Computed values

crystal & symmetry & system & functional & remark & result \\
\hline
zirconium platinum silicide ZrPtSi$_2$ & Pmn2$_1$, no. 31 & - & optB88-vdW & doubtful: it includes the strain energy of another functional's geometry & formation energy -0.62 eV per atom \\
ordered Mg$_{0.8}$Zn$_{0.2}$O & R$\bar{3}$m, no. 166 & F at the O position (site 3 of 3), 1-in-20 replacement & PBEsol & doubtful & net spin moment of the cell 0.125 μB; largest spin moment on one atom 0.010 μB \\
antiferrodistortive SrTiO$_3$ & - & neutral O-site vacancy (6-fold site), 40-atom cell, μ$_i$ = μ$_i$(pure element) & PBEsol & - & formation energy 5.29 eV \\
Zr-Ta compound ZrTa$_2$ & I4/mmm, no. 139 & (100) slab, slab thickness = 6.7 Å & PBEsol & - & calculated band gap 0.00 eV \\
Al$_3$AsSb$_2$ & P3m1, no. 156 & Se at the Sb position (site 1 of 4), 1-in-12 replacement & r2SCAN & - & lattice constant a 4.239 Å; lattice constant c 20.86 Å; mean distance from the doped site to its 4 nearest neighbours 2.578 Å; change in volume per atom -0.684 % \\
Hg2ZnTe3 & Imm2 & (100) surface, 9.1 Å film & HSE06 & - & electron affinity 4.02 eV \\
ordered Al$_{0.25}$In$_{0.75}$N & P$\bar{4}$3m, no. 215 & - & PBEsol & - & bulk modulus 150 GPa \\
Co$_{2}$CeSi$_{2}$ & I4/mmm, #139 & neutral silicon vacancy defect ($\mathrm{Vac_{Si}}$), supercell size: 25 atoms & RPBE & doubtful: the average over energy may be far from the value at the Fermi level itself, and can even change the other way & density of states within about 0.4 eV of the Fermi level 1.452 states/eV per atom \\